Calculated properties

| Crystal | Symmetry | Case | Method | Magnetic moment per atom [Bohr magnetons per atom] |
|---|---|---|---|---|
| rhombohedral SbNiF6 | R-3 | - | SCAN | 0.14 |
| Mn6Si3Ge | R3m | at 12 GPa | GGA-PBEsol | 0.56 |